First-principles data

HSE06 on r²SCAN geometries predicts that an O atom (neighbours Ga at 1.89 Å (which has 4 O), Zn at 1.93 Å (3 O), In at 2.24 Å (5 O), In at 2.32 Å (5 O); 3.08 Å from the defect) at an O vacancy with one H 6.0 Å away (charge -1; as H on metal; the missing O was bonded to 1 In and 2 Ga; the metals nearest to the vacant site are In at 2.0 Å, Zn at 2.3 Å, Ga at 2.5 Å, Ga at 3.0 Å and In at 3.1 Å) in amorphous phase of In-Ga-Zn-O with 2:3:1 cation stoichiometry (remark: such values missed their lab check; a learned potential made the glass; it may ionize in a larger cell; metals trap two of the electrons, and in HSE06 such forms are almost never as stable as charge +1; the sign means little, as η is near 1) has an electric quadrupole coupling constant C_Q of the O-17 nucleus of 2.80 MHz and a η (EFG) of 0.97.

LAK on r²SCAN geometries predicts that an O atom (bonded to 1 In, 1 Ga and 2 Zn; 2.87 Å from the defect) at an O vacancy holding one H (charge +1; as H on metal; the missing O was bonded to 1 In, 1 Ga and 2 Zn; nearest metals Ga at 1.9 Å, Zn at 2.3 Å, In at 2.5 Å, Zn at 2.6 Å and Ga at 3.2 Å) in amorphous phase of In-Ga-Zn-O with 3:2:1 cation stoichiometry (remark: such values missed their lab check; a learned potential made the glass; includes a lasting rearrangement of the glass) has an electric quadrupole coupling constant C_Q of the O-17 nucleus of -1.94 MHz.

r2SCAN gives an O atom (bonded to 3 Ga; 3.94 Å from the defect) at an O vacancy with one H 2.9 Å away (charge -1; as H on metal; the missing O was bonded to 3 Ga; the metals nearest to the vacant site are Ga at 1.5 Å, Ga at 1.6 Å, Ga at 2.1 Å, Ga at 3.1 Å and Ga at 3.5 Å) in amorphous ternary oxide containing gallium and zinc in a mole ratio of 5 to 1 (remark: such values missed their lab check; a learned potential made the glass; metals trap two of the electrons) an electric quadrupole coupling constant C_Q of the O-17 nucleus of 5.78 MHz and a η (EFG) of 0.49.

HSE06 on r²SCAN geometries gives an O atom (bonded to 4 Zn; 3.38 Å from the defect) at an O vacancy with one H 3.4 Å away (charge -1; as H on metal; the missing O was bonded to 4 Zn; the metals nearest to the vacant site are In at 1.8 Å, Zn at 1.9 Å, Zn at 1.9 Å, Zn at 2.7 Å and Zn at 3.1 Å) in amorphous ternary oxide containing indium and zinc in a mole ratio of 1 to 3 (remark: such values missed their lab check; a learned potential made the glass; it may ionize in a larger cell; metals trap two of the electrons, and in HSE06 such forms are almost never as stable as charge +1) an electric quadrupole coupling constant C_Q of the O-17 nucleus of 2.69 MHz.

HSE06 on r²SCAN geometries gives an O atom (bonded to 1 In, 1 Ga and 2 Zn; 2.76 Å from the defect) at an O vacancy holding one H (charge +1; as H on metal; the missing O was bonded to 2 In, 1 Ga and 1 Zn; nearest metals Ga at 1.7 Å, In at 2.2 Å, In at 2.5 Å, Zn at 2.5 Å and Ga at 3.2 Å) in amorphous phase of In-Ga-Zn-O with 2:1:3 cation stoichiometry (remark: such values missed their lab check; a learned potential made the glass) an electric quadrupole coupling constant C_Q of the O-17 nucleus of 2.67 MHz.

r2SCAN gives an O atom (bonded to 1 Ga and 2 Zn; to 1 In, 1 Ga and 1 Zn without the defect; 2.12 Å from the defect) at an O vacancy (charge +2; the missing O was bonded to 1 In and 2 Zn; nearest metals Zn at 2.0 Å, In at 2.2 Å, Zn at 2.4 Å, Ga at 2.7 Å and Ga at 2.7 Å) in amorphous InGaZnO4 (remark: such values missed their lab check; a learned potential made the glass) an electric quadrupole coupling constant C_Q of the O-17 nucleus of 5.47 MHz and a η (EFG) of 0.55.

r2SCAN gives an O atom (bonded to 4 Zn; 3.37 Å from the defect) at an O vacancy (charge +2; the missing O was bonded to 1 Ga and 3 Zn; nearest metals Zn at 1.8 Å, Zn at 2.1 Å, Zn at 2.3 Å, Ga at 2.5 Å and Zn at 3.2 Å) in amorphous ternary oxide containing gallium and zinc in a mole ratio of 1 to 5 (remark: such values missed their lab check; a learned potential made the glass) an electric quadrupole coupling constant C_Q of the O-17 nucleus of 2.59 MHz and a η (EFG) of 0.47.

r2SCAN predicts that an O atom (bonded to 2 Ga and 1 Zn; 1.97 Å from the defect) at interstitial H (charge -1; as a hydroxyl; nearest metals Ga at 2.4 Å, Ga at 2.5 Å, Ga at 2.6 Å, Ga at 2.8 Å and Zn at 3.0 Å) in amorphous ternary oxide containing gallium and zinc in a mole ratio of 2 to 1 (remark: such values missed their lab check; a learned potential made the glass; metals trap two of the electrons; includes a lasting rearrangement of the glass) has an electric quadrupole coupling constant C_Q of the O-17 nucleus of 5.25 MHz and a η (EFG) of 0.50.

r2SCAN gives an O atom (of a hydroxyl; neighbours In at 2.20 Å (which has 5 O), In at 2.24 Å (6 O), In at 2.27 Å (6 O); H at 1.017 Å; 1.02 Å from the defect) at an O vacancy holding two H (charge +2; as one H on metal and a hydroxyl; the missing O was bonded to 4 In; nearest metals In at 2.2 Å, In at 2.2 Å, In at 2.2 Å, In at 2.7 Å and In at 3.8 Å) in amorphous ternary oxide containing indium and gallium in a mole ratio of 3 to 1 (remark: such values missed their lab check; a learned potential made the glass; the sign means little, as η is near 1) an electric quadrupole coupling constant C_Q of the O-17 nucleus of 3.59 MHz and a η (EFG) of 0.90.

LAK on r²SCAN geometries gives an O atom (bonded to 3 In and 1 Ga; 2.36 Å from the defect) at an O vacancy (charge +2; the missing O was bonded to 1 In and 2 Ga; nearest metals Ga at 2.2 Å, Ga at 2.3 Å, In at 2.5 Å, Ga at 2.8 Å and Ga at 3.6 Å) in amorphous In-Ga oxide (In:Ga = 1:1) (remark: such values missed their lab check; a learned potential made the glass; the sign means little, as η is near 1) an electric quadrupole coupling constant C_Q of the O-17 nucleus of 3.24 MHz.

HSE06 on r²SCAN geometries predicts that an O atom (bonded to 2 In and 1 Zn; to 2 In and 2 Zn without the defect; 3.46 Å from the defect) at interstitial H (charge +1; as a hydroxyl; nearest metals Zn at 2.4 Å, In at 2.6 Å, In at 2.8 Å, In at 2.8 Å and In at 3.4 Å) in amorphous ternary oxide containing indium and zinc in a mole ratio of 2 to 1 (remark: such values missed their lab check; a learned potential made the glass; includes a lasting rearrangement of the glass) has an electric quadrupole coupling constant C_Q of the O-17 nucleus of 5.10 MHz.

r2SCAN gives an O atom (bonded to 2 In and 1 Ga; 3.88 Å from the defect) at interstitial H (charge +1; as a hydroxyl; nearest metals In at 2.5 Å, In at 2.5 Å, In at 2.6 Å, In at 2.9 Å and Ga at 3.0 Å) in amorphous In-Ga oxide (In:Ga = 2:1) (remark: such values missed their lab check; a learned potential made the glass) an electric quadrupole coupling constant C_Q of the O-17 nucleus of 5.51 MHz and a η (EFG) of 0.61.

r²SCAN with semicore states gives an O atom (bonded to 2 In and 1 Zn at 1.96 to 2.16 Å) in amorphous ternary oxide containing indium and zinc in a mole ratio of 5 to 1 (defect-free quenched configuration #4) (remark: such values missed their lab check; a learned potential made the glass) an electric quadrupole coupling constant C_Q of the O-17 nucleus of -3.95 MHz.

r2SCAN gives an O atom (bonded to 1 In and 2 Ga; 2.66 Å from the defect) at an O vacancy holding two H (charge 0; as two H on metals; the missing O was bonded to 1 In and 2 Ga; nearest metals Ga at 2.0 Å, In at 2.0 Å, Ga at 2.4 Å, Ga at 3.0 Å and Ga at 3.2 Å) in amorphous In-Ga oxide (In:Ga = 1:5) (remark: such values missed their lab check; a learned potential made the glass) an electric quadrupole coupling constant C_Q of the O-17 nucleus of 4.55 MHz and a η (EFG) of 0.54.

LAK on r²SCAN geometries predicts that an O atom (bonded to 3 Ga; 2.10 Å from the defect) at an O vacancy (charge 0; the missing O was bonded to 1 In and 2 Ga; nearest metals Ga at 1.6 Å, In at 1.7 Å, Ga at 1.9 Å, Ga at 3.0 Å and Ga at 3.4 Å) in amorphous ternary oxide containing indium and gallium in a mole ratio of 1 to 2 (remark: such values missed their lab check; a learned potential made the glass) has an electric quadrupole coupling constant C_Q of the O-17 nucleus of 4.53 MHz.

r2SCAN gives an O atom (bonded to 2 Ga and 1 Zn; 4.00 Å from the defect) at an O vacancy (charge 0; the missing O was bonded to 1 In, 1 Ga and 1 Zn; nearest metals Ga at 1.5 Å, In at 1.6 Å, Zn at 2.2 Å, Ga at 3.3 Å and Ga at 3.6 Å) in amorphous phase of In-Ga-Zn-O with 1:4:1 cation stoichiometry (remark: such values missed their lab check; a learned potential made the glass) an electric quadrupole coupling constant C_Q of the O-17 nucleus of 4.39 MHz and a η (EFG) of 0.89.

LAK on r²SCAN geometries gives an O atom (bonded to 2 In and 2 Zn; 1.74 Å from the defect) at interstitial H (charge +1; as a hydroxyl; nearest metals Zn at 2.3 Å, Zn at 2.4 Å, In at 2.5 Å, Zn at 2.5 Å and Zn at 2.6 Å) in amorphous ternary oxide containing indium and zinc in a mole ratio of 1 to 2 (remark: such values missed their lab check; a learned potential made the glass) an electric quadrupole coupling constant C_Q of the O-17 nucleus of 2.06 MHz.

HSE06 on r²SCAN geometries predicts that an O atom (bonded to 3 Ga and 1 Zn; 3.53 Å from the defect) at an O vacancy (charge +2; the missing O was bonded to 1 Ga and 3 Zn; nearest metals Ga at 2.1 Å, Zn at 2.2 Å, Zn at 2.3 Å, Zn at 2.4 Å and Zn at 3.7 Å) in amorphous ternary oxide containing gallium and zinc in a mole ratio of 1 to 1 (remark: such values missed their lab check; a learned potential made the glass; the sign means little, as η is near 1) has an electric quadrupole coupling constant C_Q of the O-17 nucleus of 2.49 MHz.

r²SCAN with semicore states gives an O atom (bonded to 2 In, 1 Ga and 1 Zn at 1.89 to 2.27 Å) in amorphous phase of In-Ga-Zn-O with 1:2:1 cation stoichiometry (defect-free quenched configuration #6) (remark: such values missed their lab check; a learned potential made the glass) an electric quadrupole coupling constant C_Q of the O-17 nucleus of 1.50 MHz.

LAK on r²SCAN geometries predicts that an O atom (bonded to 1 Ga and 3 Zn; 3.37 Å from the defect) at an O vacancy with one H 2.9 Å away (charge -1; as H on metal; the missing O was bonded to 1 Ga and 3 Zn; the metals nearest to the vacant site are Zn at 1.7 Å, Ga at 1.7 Å, Zn at 1.7 Å, Zn at 2.6 Å and Zn at 2.9 Å) in amorphous phase of In-Ga-Zn-O with 1:3:6 cation stoichiometry (remark: such values missed their lab check; a learned potential made the glass; metals trap two of the electrons, and in HSE06 such forms are almost never as stable as charge +1) has an electric quadrupole coupling constant C_Q of the O-17 nucleus of -2.67 MHz.

HSE06 on r²SCAN geometries gives an O atom (bonded to 3 In; 3.94 Å from the defect) at interstitial H (charge -1; as H on metal; nearest metals In at 1.9 Å, In at 2.2 Å, Ga at 2.8 Å, Zn at 2.9 Å and In at 2.9 Å) in amorphous In-Ga-Zn oxide (In:Ga:Zn = 3:1:1) (remark: such values missed their lab check; a learned potential made the glass; usually not the lowest form at this charge) an electric quadrupole coupling constant C_Q of the O-17 nucleus of 4.06 MHz.

LAK on r²SCAN geometries gives an O atom (bonded to 3 Ga; 3.96 Å from the defect) at an O vacancy (charge +2; the missing O was bonded to 3 Ga; nearest metals Ga at 2.0 Å, Ga at 2.2 Å, Ga at 2.6 Å, Ga at 3.1 Å and Ga at 3.4 Å) in Ga2O3 with an amorphous structure (remark: such values missed their lab check; a learned potential made the glass) an electric quadrupole coupling constant C_Q of the O-17 nucleus of 4.84 MHz.

LAK on r²SCAN geometries predicts that an O atom (bonded to 1 In and 2 Ga; 3.39 Å from the defect) at interstitial H (charge +1; as a hydroxyl; nearest metals Ga at 2.5 Å, In at 2.6 Å, In at 2.7 Å, Ga at 2.9 Å and Zn at 3.0 Å) in amorphous In-Ga-Zn oxide (In:Ga:Zn = 1:1:2) (remark: such values missed their lab check; a learned potential made the glass) has an electric quadrupole coupling constant C_Q of the O-17 nucleus of 6.06 MHz.